Simulation summary

Calculations on ZnHfN2 [P3m1] (+4.5% uniaxial strain along [0001]) with rMS-RPBEl yield a computed energy band gap of 2.08 eV. With r2SCAN+D3(BJ), we obtain for Sb2S2Te [R-3m] (-1.5% biaxial strain in the (0001) plane) an energy difference ΔE with respect to the unstrained lattice of 3.853 meV per atom and an average of the two in-plane principal stresses (tension taken as positive) of -1.538 GPa.